Calculated properties

When monoclinic Mo2 S2 Sb1 (#11) is calculated with r²SCAN, the elastic tensor component C<sub>11</sub> is 150 GPa, the elastic tensor component C<sub>12</sub> is 52.8 GPa, the elastic tensor component C<sub>13</sub> is 48.8 GPa, the elastic tensor component C<sub>22</sub> is 198 GPa, the elastic tensor component C<sub>23</sub> is 51.4 GPa and the elastic tensor component C<sub>33</sub> is 137 GPa.
We ran r2SCAN+rVV10 shifted to the HSE06 gap on C6H5BF2O2 (P21/c) and found that its refractive index at 589 nm nearly normal to the bc plane is 1.58, its index of refraction along b at a wavelength of 589 nm is 1.75 and its n (λ = 589 nm, E at 9° to c) is 1.87.
When Gd2RuO6 (C2/c) is calculated with r²SCAN, the elastic tensor component C<sub>11</sub> is 214 GPa, the elastic tensor component C<sub>12</sub> is 81.9 GPa, the elastic tensor component C<sub>13</sub> is 88.6 GPa, the elastic tensor component C<sub>22</sub> is 202 GPa, the elastic tensor component C<sub>23</sub> is 84.5 GPa and the elastic tensor component C<sub>33</sub> is 213 GPa.
When orthorhombic Au6 Ba1 Sr5 (#65) is calculated with r²SCAN, the Ba 5d projected DOS at the Fermi level (states/eV per Ba atom) is 1.02, the Sr 4d projected DOS at the Fermi level (states/eV per Sr atom) is 0.79 and the Au 5d projected DOS at the Fermi level (states/eV per Au atom) is 0.049.
When rhombohedral Au1 Co2 Ge4 (#166) is calculated with r²SCAN, the NN Co–Ge separation is 2.38 Å and the NN Co–Au separation is 2.60 Å.
When InVO<sub>4</sub>-I is calculated with r2SCAN + spin-orbit coupling, the electronic band gap at the r2SCAN+SOC level is 3.35 eV.
We ran r2SCAN + spin-orbit coupling on orthorhombic Ga3 Na2 Sb3 (#62) and found that its VB spin splitting is 0.00 meV, its valence-band spin-splitting constant is 0.00 eV Å, its spin-orbit-induced spin splitting in the conduction band is 0.00 meV and its conduction band spin splitting parameter α<sub>c</sub> is 0.00 eV Å.
When HfMnSi2 (Immm) is calculated with r²SCAN, the formation energy per atom is -0.6 eV per atom.